formula  case  method  remark  result
reaction Mo((CH3)3CN)2Cl2* → Mo((CH3)3CN)Cl2* + (CH3)3CN* on Mo(110) precovered with 2.3 (CH3)3CN per nm²  slab cell with a surface area of 1.75 nm²  harmonic transition-state theory on rev-vdW-DF2  this method missed its lab check on clean surfaces' barriers; the barrier may be too high, as the path starts above the reactants' lowest state; may be too fast, as any rise to the separated fragments isn't counted  log10 of the reactive sticking coefficient at 300 °C, neglecting site blocking by the layer 0.0
H₂* → 2 H* step over Ir(211) with ethylcyclopentadienyl (EtCp) preadsorbed at 2.2 ligands/nm²  slab cell with a surface area of 1.82 nm²  harmonic transition-state theory on rev-vdW-DF2  this method missed its lab check on clean surfaces' barriers; any barrier to entering the layer is left out; the saddle is mainly another motion than the bond's breaking  log10 of the reactive sticking coefficient at 300 °C, neglecting site blocking by the layer -1.4
dissociation of adsorbed O₂ into 2 O adatoms on Rh(111) with PF₃ preadsorbed at 3.0 nm⁻²  slab cell with a surface area of 1.01 nm²  harmonic transition-state theory on r2SCAN+rVV10//rev-vdW-DF2  the same calculation in rev-vdW-DF2 missed its lab check on clean surfaces' barriers; any barrier to entering the layer is left out; the slab's lower magnetic state isn't used  log10 of the reactive sticking coefficient at 300 °C, neglecting site blocking by the layer 0.0
elementary step SiH₃N(CH₃)₂* → SiH₂N(CH₃)₂* + H* on the F-precovered (10.1 per nm²) Si-terminated RhSi(011) surface of MnP type, axes b < a < c  slab cell with a surface area of 1.58 nm²  harmonic transition-state theory on r2SCAN+rVV10//rev-vdW-DF2  the same calculation in rev-vdW-DF2 missed its lab check on clean surfaces' barriers; the layer has a lower arrangement that the search missed; the surface itself rearranges; counts from the reactant's rearranged layer; may include a further rebuilding of the surface; any barrier to entering the layer is left out; may be too fast, as any rise to the separated fragments isn't counted  log10 of the reactive sticking coefficient at 300 °C, neglecting site blocking by the layer 0.0
reaction Ni(Me-amd)2* → Ni(Me-amd)* + Me-amd* on Al/Ni-terminated NiAl(110) precovered with 2.4 Me-amd per nm²  1.64 nm² cell, Me-amd: N,N'-dimethylacetamidinate  harmonic transition-state theory on RPBE//rev-vdW-DF2  the barrier may be far too high, as the path may not begin at the reactant's lowest pose; the saddle has no imaginary mode on a rigid slab; any barrier to entering the layer is left out; may be too fast, as any rise to the separated fragments isn't counted  log10 of the reactive sticking coefficient at 300 °C, neglecting site blocking by the layer -41.1
the reaction Si3H8* → SiH3SiH2* + SiH3* on Si-terminated Mo3Si(110) precovered with 5.9 I per nm²  1.35 nm² cell  harmonic transition-state theory on optB88-vdW//rev-vdW-DF2  the same calculation in rev-vdW-DF2 missed its lab check on clean surfaces' barriers; the layer rearranges into a higher form than its reference, and a lower one may exist; no saddle, and the path may rise further  log10 of the reactive sticking coefficient at 300 °C, neglecting site blocking by the layer -17.7
elementary step SiH₂I₂* → SiH₂I* + I* on the Si termination of TaSi₂(10-12) at 7.9 nm⁻² Br precoverage  slab cell with a surface area of 1.53 nm²  harmonic transition-state theory on r2SCAN+rVV10//rev-vdW-DF2  the same calculation in rev-vdW-DF2 missed its lab check on clean surfaces' barriers; the layer has a lower arrangement that the search missed; the surface itself rearranges; the layer rearranges into a higher form than its reference, and a lower one may exist; may include a further rebuilding of the surface; only an estimate, as no saddle converged  log10 of the reactive sticking coefficient at 300 °C, neglecting site blocking by the layer -25.5
surface reaction SiH₃Br(ads) → SiH₂Br(ads) + H(ads) on ScSi(010) with mixed Sc/Si termination (c < a < b)  -  harmonic transition-state theory on RPBE//rev-vdW-DF2  it probably has a faster way to split; no saddle was found on the path  log10 of the reactive uptake coefficient per gas-surface collision at T = 300 °C 0.0
the reaction Ru(Me-amd)2(CO)2* → Ru(Me-amd)2(CO)* + CO* on Ru(0001) precovered with 10.1 H per nm²  1.59 nm² cell, Me-amd: N,N'-dimethylacetamidinate  harmonic transition-state theory on RPBE//rev-vdW-DF2  the search may have missed a lower arrangement of the layer; may be too fast, as any rise to the separated fragments isn't counted  log10 of the reactive sticking coefficient at 300 °C, neglecting site blocking by the layer -20.8
elementary step Si₂H₆* → SiH₃SiH₂* + H* on the Si termination of NbSi₂(10-12) at 16.3 nm⁻² F precoverage  slab cell with a surface area of 1.53 nm²  harmonic transition-state theory on rev-vdW-DF2  this method missed its lab check on clean surfaces' barriers; the layer has a lower arrangement that the search missed; the surface itself rearranges; the layer rearranges into a higher form than its reference, and a lower one may exist; may include a further rebuilding of the surface  log10 of the reactive sticking coefficient at 300 °C, neglecting site blocking by the layer -14.6
reaction Cu(hfac)(vtms)* → Cu(CF3C(O)CC(CF3)O)(vtms)* + H* on Al-terminated θ-CuAl2(001) precovered with 15.9 Al per nm²  1.83 nm² cell, hfac: hexafluoroacetylacetonate, vtms: vinyltrimethylsilane, SiC5H12  harmonic transition-state theory on RPBE//rev-vdW-DF2  the barrier may be far too high, as the path may not begin at the reactant's lowest pose; may be too fast, as any rise to the separated fragments isn't counted  log10 of the reactive uptake coefficient per gas-surface collision at T = 300 °C -15.2
reaction Ru(acac)2(CO)2* → Ru(CH3C(O)CC(CH3)O)(acac)(CO)2* + H* on Al-terminated RuAl(100) precovered with 2.5 CH3 per nm²  1.61 nm² cell, acac: acetylacetonate  harmonic transition-state theory on optB88-vdW//rev-vdW-DF2  the same calculation in rev-vdW-DF2 missed its lab check on clean surfaces' barriers; the barrier may be far too high, as the path may not begin at the reactant's lowest pose; any barrier to entering the layer is left out; may be too fast, as any rise to the separated fragments isn't counted  log10 of the reactive sticking coefficient at 300 °C, neglecting site blocking by the layer 0.0
the reaction Co(iPr-dad)2* → Co(iPr-dad)* + iPr-dad* on Si-terminated CoSi2(111) precovered with 6.1 H per nm²  1.49 nm² cell, iPr-dad: 1,4-diisopropyl-1,4-diazabutadiene  harmonic transition-state theory on r2SCAN+rVV10//rev-vdW-DF2  the same calculation in rev-vdW-DF2 missed its lab check on clean surfaces' barriers; a structure isn't fully relaxed; any barrier to entering the layer is left out; may be too fast, as any rise to the separated fragments isn't counted  log10 of the reactive sticking coefficient at 300 °C, neglecting site blocking by the layer -7.1
the reaction Ni(EtCp)2* → Ni(cyclo[C(CHCH3)CHCHCHCH])(EtCp)* + H* on Ni/Si-terminated NiSi(111) precovered with 2.6 N(CH3)2 per nm²  1.54 nm² cell  harmonic transition-state theory on optB88-vdW//rev-vdW-DF2  the same calculation in rev-vdW-DF2 missed its lab check on clean surfaces' barriers; any barrier to entering the layer is left out; may be too fast, as any rise to the separated fragments isn't counted  log10 of the reactive sticking coefficient at 300 °C, neglecting site blocking by the layer -0.5
reaction NiCp(NO)* → Ni(cyclo[CCHCHCHCH])(NO)* + H* on Ni-terminated δ-Ni2Si(100) (axes b < a < c) precovered with 13.4 Si per nm²  slab cell with a surface area of 1.05 nm²  harmonic transition-state theory on rev-vdW-DF2  this method missed its lab check on clean surfaces' barriers; the surface itself rearranges; may be too fast, as any rise to the separated fragments isn't counted  log10 of the reactive uptake coefficient per gas-surface collision at T = 300 °C 0.0